Simulation summary

r2SCAN+rVV10 predicts that tetragonal P42/nmc HfO2 with V substituting 3.12% of the cation sites and N substituting 1.56% of the anion sites (stress-free, one quasi-random Hf31VO63N cell) (remark: the tetragonal cell is distorted, and is tetragonal only on average) has a mean Born effective charge of V of 4.69 e, a mean Born effective charge of Hf of 5.25 e, a mean Born effective charge of O of -2.62 e and a mean Born effective charge of N of -2.56 e.
r2SCAN+rVV10 predicts that P21/c monoclinic Hf0.5Zr0.5O2 with cation-site V (6.25%) and anion-site N (3.12%) (stress-free, one quasi-random Hf15Zr15V2O62N2 cell) has a mean Born effective charge of V of 4.47 e, a mean Born effective charge of Hf of 5.23 e, a mean Born effective charge of Zr of 5.31 e, a mean Born effective charge of O of -2.62 e and a mean Born effective charge of N of -2.10 e.